{"formula": "P diffusion along the Σ5 (310)[001] symmetric tilt grain boundary in fcc Ir", "xc": "RPBE", "remark": "the same calculation in r2SCAN missed its lab check", "migration barrier of the P interstitial or interstitialcy (along [001]) [eV]": 1.49, "migration barrier of the P interstitial or interstitialcy (along [1-30]) [eV]": 1.52}